With DFT-r2SCAN, we obtain for La4Al in I4/m a nearest neighbours (La–La) of 3.32 Å and a nearest neighbours (La–Al) of 3.48 Å.
With r2SCAN+rVV10, we obtain for MgSnSb2 in I-42d a nearest neighbours (Mg–Sb) of 2.81 Å and a nearest neighbours (Sn–Sb) of 2.82 Å.
Calculations on Y6C4Te in Cmcm with DFT-r2SCAN yield a nearest neighbours (Y–C) of 2.33 Å and a nearest neighbours (Y–Te) of 3.00 Å.
With DFT-r2SCAN, we obtain for K3NaSi4 in P21/c a nearest neighbours (Si–Si) of 2.38 Å, a nearest neighbours (Na–Si) of 3.00 Å and a nearest neighbours (K–Si) of 3.33 Å.
Calculations on NbV8Al2 in C2/m with DFT-r2SCAN yield a nearest neighbours (V–V) of 2.56 Å, a nearest neighbours (Nb–V) of 2.61 Å and a nearest neighbours (V–Al) of 2.63 Å.
Calculations on Li3V5O8 in C2/m with r2SCAN+U yield a nearest neighbours (V–O) of 2.03 Å and a nearest neighbours (Li–O) of 2.13 Å.
With DFT-r2SCAN, we obtain for Ba3Co4Sn16 in I4/mmm a nearest neighbours (Co–Sn) of 2.59 Å, a nearest neighbours (Sn–Sn) of 2.78 Å and a nearest neighbours (Ba–Sn) of 3.72 Å.
With DFT-r2SCAN, we obtain for LaAu2GaAl in P4/nmm a nearest neighbours (Au–Ga) of 2.55 Å, a nearest neighbours (Au–Al) of 2.59 Å and a nearest neighbours (La–Ga) of 3.35 Å.
With r2SCAN+rVV10, we obtain for SrGaBi2 in P4/nmm a nearest neighbours (Ga–Bi) of 2.90 Å, a nearest neighbours (Bi–Bi) of 3.40 Å and a nearest neighbours (Sr–Bi) of 3.50 Å.
Calculations on La2MgRh4Ge3 in P-4m2 with DFT-r2SCAN yield a nearest neighbours (Rh–Ge) of 2.48 Å, a nearest neighbours (Mg–Rh) of 2.59 Å and a nearest neighbours (La–Rh) of 3.20 Å.
Calculations on La2MgPt4Sn3 in P-4m2 with DFT-r2SCAN yield a nearest neighbours (Pt–Sn) of 2.60 Å, a nearest neighbours (Mg–Pt) of 2.67 Å and a nearest neighbours (La–Sn) of 3.46 Å.
With DFT-r2SCAN, we obtain for K2Co3S4 in Fmmm a nearest neighbours (Co–S) of 2.19 Å and a nearest neighbours (K–S) of 3.30 Å.
Calculations on Sc3Au4Zn2In2 in P-3m1 with DFT-r2SCAN yield a nearest neighbours (Au–Zn) of 2.59 Å, a nearest neighbours (Au–In) of 2.78 Å and a nearest neighbours (Sc–Au) of 2.87 Å.
Calculations on HgCd4Cl8 in C2/m with r2SCAN+rVV10 yield a nearest neighbours (Cd–Cl) of 2.61 Å and a nearest neighbours (Hg–Cl) of 3.65 Å.
With r2SCAN+rVV10, we obtain for NbP2Se8 in P-4n2 a nearest neighbours (P–Se) of 2.15 Å, a nearest neighbours (Se–Se) of 2.29 Å and a nearest neighbours (Nb–Se) of 2.63 Å.
With DFT-r2SCAN, we obtain for NaHgRhF6 in P-31c a nearest neighbours (Rh–F) of 1.98 Å, a nearest neighbours (Na–F) of 2.24 Å and a nearest neighbours (Hg–F) of 2.32 Å.
Calculations on ScTi5In6 in Immm with DFT-r2SCAN yield a nearest neighbours (Ti–Ti) of 2.97 Å, a nearest neighbours (Ti–In) of 2.99 Å and a nearest neighbours (Sc–Ti) of 3.06 Å.
With DFT-r2SCAN, we obtain for Rb2TiCl2F4 in C2/m a nearest neighbours (Ti–F) of 1.85 Å, a nearest neighbours (Ti–Cl) of 2.41 Å and a nearest neighbours (Rb–F) of 2.92 Å.
Calculations on V2MoMn in P4/mmm with DFT-r2SCAN yield a nearest neighbours (V–Mn) of 2.62 Å and a nearest neighbours (V–Mo) of 2.63 Å.
With DFT-r2SCAN, we obtain for FrK2Ho(PO4)2 in P-3m1 a nearest neighbours (P–O) of 1.51 Å, a nearest neighbours (Ho–O) of 2.22 Å, a nearest neighbours (K–O) of 2.70 Å and a nearest neighbours (Fr–O) of 3.29 Å.
With r2SCAN+rVV10, we obtain for C8H12N8O5 in P-1 a nearest neighbours (H–O) of 0.97 Å, a nearest neighbours (H–N) of 1.01 Å, a nearest neighbours (C–H) of 1.08 Å, a nearest neighbours (C–O) of 1.23 Å, a nearest neighbours (C–N) of 1.32 Å and a nearest neighbours (C–C) of 1.35 Å.
Calculations on CaRh6SiAs3 in P-6m2 with DFT-r2SCAN yield a nearest neighbours (Rh–As) of 2.44 Å, a nearest neighbours (Rh–Si) of 2.47 Å and a nearest neighbours (Ca–As) of 3.00 Å.
With r2SCAN+rVV10, we obtain for Tl3Ca2PaS6 in C2/m a nearest neighbours (Pa–S) of 2.65 Å, a nearest neighbours (Ca–S) of 2.83 Å and a nearest neighbours (Tl–S) of 3.17 Å.
Calculations on Ca2Pd3Al4Si in P-4m2 with DFT-r2SCAN yield a nearest neighbours (Pd–Al) of 2.51 Å, a nearest neighbours (Al–Si) of 2.54 Å and a nearest neighbours (Ca–Al) of 3.19 Å.